First-principles data

InRh5Sc4 in P4/mmm, tetragonal was studied in vdW-DF2 (remark: doubtful: it includes the strain energy of another functional's geometry), where its E_form equals -0.89 eV/atom.